PtPd3Ga4 (R3, rhombohedral), neutral Pt vacancy defect (VPt), 32-atom cell, from the pure elements by HSE06 hybrid DFT (remark: doubtful: it includes the strain energy of another functional's geometry) → E_form 2.19 eV
pyrite-type platinum dioxide (001) surface, 4.9 Å film by DFT (PBEsol) → work function 6.48 eV